Calculated properties

We ran r2SCAN on the neutral point defect V_O in a sheet of SrO4Cl2 (cell size N_atoms = 28) (remark: doubtful) and found that its conduction band minimum below the vacuum level is 2.09 eV.

We ran r2SCAN on the orthorhombic KTlCu2Cl4(010) surface (I222) (film 14.7 angstroms in thickness) and found that its conduction band minimum below the vacuum level is 3.02 eV.

When the (100) surface of BeZn4Se3Te2 (Imm2) (4.0 Å film) is calculated with MS-PBEl, the conduction band minimum below the vacuum level is 3.00 eV.

When the trigonal YF3(0001) surface (P-3c1) (film 10.4 angstroms in thickness) is calculated with HSE06, the conduction band minimum below the vacuum level is 1.09 eV.

We ran r2SCAN on the cubic Cs2NaTiF6(110) surface (Fm-3m) (film 12.3 angstroms in thickness) and found that its conduction band minimum below the vacuum level is 2.20 eV.

When a two-dimensional structure of orthorhombic CdSn2S3 (Imm2) (number of layers: 2) is calculated with r²SCAN+rVV10, the conduction band minimum below the vacuum level is 3.62 eV.

When the monoclinic B3PAsSb(010) surface (Cm) (film 6.8 angstroms in thickness) is calculated with LDA, the conduction band minimum below the vacuum level is 5.06 eV.

When the tetragonal Sr4PbS5(110) surface (I4/m) (film 20.0 angstroms in thickness) is calculated with OFR2, the conduction band minimum below the vacuum level is 1.36 eV.